Simulation summary

crystal, symmetry, theory, result
PdPt12Sn3, P4/mmm, DFT (r2SCAN), mean atoms-in-molecules (AIM) basin volume for Pd 13.9 Å³; mean atoms-in-molecules (AIM) basin volume for Pt 16.9 Å³; mean atoms-in-molecules (AIM) basin volume for Sn 13.3 Å³
Rb3Mn2Br7, I4/mmm, r2SCAN+U+rVV10, mean atoms-in-molecules (AIM) basin volume for Rb 29.3 Å³; mean atoms-in-molecules (AIM) basin volume for Mn 12.0 Å³; mean atoms-in-molecules (AIM) basin volume for Br 38.3 Å³
RbCdSnBr6, P-31c, r2SCAN+rVV10, mean atoms-in-molecules (AIM) basin volume for Rb 29.7 Å³; mean atoms-in-molecules (AIM) basin volume for Cd 17.0 Å³; mean atoms-in-molecules (AIM) basin volume for Sn 18.7 Å³; mean atoms-in-molecules (AIM) basin volume for Br 41.2 Å³
Nb2RuGa3, P63/mmc, DFT (r2SCAN), mean atoms-in-molecules (AIM) basin volume for Nb 15.8 Å³; mean atoms-in-molecules (AIM) basin volume for Ru 18.5 Å³; mean atoms-in-molecules (AIM) basin volume for Ga 13.8 Å³
C4H4BrCu3N6, P-1, r2SCAN+rVV10, mean atoms-in-molecules (AIM) basin volume for Cu 16.9 Å³; mean atoms-in-molecules (AIM) basin volume for C 8.0 Å³; mean atoms-in-molecules (AIM) basin volume for N 12.2 Å³; mean atoms-in-molecules (AIM) basin volume for H 5.4 Å³; mean atoms-in-molecules (AIM) basin volume for Br 34.3 Å³
Rb8Tl11, R-3c, DFT (r2SCAN), mean atoms-in-molecules (AIM) basin volume for Rb 37.2 Å³; mean atoms-in-molecules (AIM) basin volume for Tl 47.4 Å³
ScZrPd14, P4/mmm, DFT (r2SCAN), mean atoms-in-molecules (AIM) basin volume for Sc 9.7 Å³; mean atoms-in-molecules (AIM) basin volume for Zr 12.1 Å³; mean atoms-in-molecules (AIM) basin volume for Pd 16.1 Å³
BaYZn3CoO7, Cmc21, r2SCAN+U, mean atoms-in-molecules (AIM) basin volume for Ba 25.3 Å³; mean atoms-in-molecules (AIM) basin volume for Y 12.4 Å³; mean atoms-in-molecules (AIM) basin volume for Zn 10.6 Å³; mean atoms-in-molecules (AIM) basin volume for Co 9.5 Å³; mean atoms-in-molecules (AIM) basin volume for O 14.3 Å³
BaPd3Ge2, P6/mmm, DFT (r2SCAN), mean atoms-in-molecules (AIM) basin volume for Ba 25.2 Å³; mean atoms-in-molecules (AIM) basin volume for Pd 20.3 Å³; mean atoms-in-molecules (AIM) basin volume for Ge 16.6 Å³
Ti8Al4CN3, P-3m1, DFT (r2SCAN), mean atoms-in-molecules (AIM) basin volume for Ti 10.1 Å³; mean atoms-in-molecules (AIM) basin volume for Al 21.2 Å³; mean atoms-in-molecules (AIM) basin volume for C 12.4 Å³; mean atoms-in-molecules (AIM) basin volume for N 11.3 Å³
Ca2NiRhO6, P21/c, r2SCAN+U, mean atoms-in-molecules (AIM) basin volume for Ca 11.1 Å³; mean atoms-in-molecules (AIM) basin volume for Ni 8.2 Å³; mean atoms-in-molecules (AIM) basin volume for Rh 9.6 Å³; mean atoms-in-molecules (AIM) basin volume for O 12.0 Å³
RbGeNbS5, P-1, r2SCAN+rVV10, mean atoms-in-molecules (AIM) basin volume for Rb 28.2 Å³; mean atoms-in-molecules (AIM) basin volume for Ge 12.4 Å³; mean atoms-in-molecules (AIM) basin volume for Nb 12.2 Å³; mean atoms-in-molecules (AIM) basin volume for S 29.4 Å³
PbUSn2S6, R3, r2SCAN+rVV10, mean atoms-in-molecules (AIM) basin volume for Pb 24.9 Å³; mean atoms-in-molecules (AIM) basin volume for U 18.0 Å³; mean atoms-in-molecules (AIM) basin volume for Sn 22.3 Å³; mean atoms-in-molecules (AIM) basin volume for S 29.4 Å³
Y4InSi3, Pmm2, DFT (r2SCAN), mean atoms-in-molecules (AIM) basin volume for Y 17.3 Å³; mean atoms-in-molecules (AIM) basin volume for In 31.3 Å³; mean atoms-in-molecules (AIM) basin volume for Si 28.7 Å³
Cr3NbS8, R-3m, DFT (r2SCAN), mean atoms-in-molecules (AIM) basin volume for Cr 9.3 Å³; mean atoms-in-molecules (AIM) basin volume for Nb 11.6 Å³; mean atoms-in-molecules (AIM) basin volume for S 23.4 Å³
RbPaOCl4, C2/m, r2SCAN+rVV10, mean atoms-in-molecules (AIM) basin volume for Rb 27.1 Å³; mean atoms-in-molecules (AIM) basin volume for Pa 17.2 Å³; mean atoms-in-molecules (AIM) basin volume for O 16.6 Å³; mean atoms-in-molecules (AIM) basin volume for Cl 31.8 Å³
Mg2AuGa2, C2/m, DFT (r2SCAN), mean atoms-in-molecules (AIM) basin volume for Mg 6.9 Å³; mean atoms-in-molecules (AIM) basin volume for Au 31.5 Å³; mean atoms-in-molecules (AIM) basin volume for Ga 24.8 Å³
pectolite (NaCa2Si3O8(OH)), -, DFT (r2SCAN), mean atoms-in-molecules (AIM) basin volume for Na 8.2 Å³; mean atoms-in-molecules (AIM) basin volume for Ca 11.9 Å³; mean atoms-in-molecules (AIM) basin volume for H 1.2 Å³; mean atoms-in-molecules (AIM) basin volume for Si 2.8 Å³; mean atoms-in-molecules (AIM) basin volume for O 16.6 Å³
Mg2MoRu, P4mm, DFT (r2SCAN), mean atoms-in-molecules (AIM) basin volume for Mg 7.2 Å³; mean atoms-in-molecules (AIM) basin volume for Mo 26.6 Å³; mean atoms-in-molecules (AIM) basin volume for Ru 27.0 Å³
TbYO2Te, P21/m, DFT (r2SCAN), mean atoms-in-molecules (AIM) basin volume for Tb 15.5 Å³; mean atoms-in-molecules (AIM) basin volume for Y 14.1 Å³; mean atoms-in-molecules (AIM) basin volume for O 14.1 Å³; mean atoms-in-molecules (AIM) basin volume for Te 44.5 Å³
Mg2PdO4, Imma, DFT (r2SCAN), mean atoms-in-molecules (AIM) basin volume for Mg 4.9 Å³; mean atoms-in-molecules (AIM) basin volume for Pd 10.9 Å³; mean atoms-in-molecules (AIM) basin volume for O 13.9 Å³
Y6Al7, R-3m, DFT (r2SCAN), mean atoms-in-molecules (AIM) basin volume for Y 20.5 Å³; mean atoms-in-molecules (AIM) basin volume for Al 24.2 Å³
Ca3Ni2O7, Cmc21, r2SCAN+U, mean atoms-in-molecules (AIM) basin volume for Ca 11.2 Å³; mean atoms-in-molecules (AIM) basin volume for Ni 6.8 Å³; mean atoms-in-molecules (AIM) basin volume for O 12.0 Å³
C12H18O5, P-1, r2SCAN+rVV10, mean atoms-in-molecules (AIM) basin volume for C 7.8 Å³; mean atoms-in-molecules (AIM) basin volume for H 6.1 Å³; mean atoms-in-molecules (AIM) basin volume for O 14.6 Å³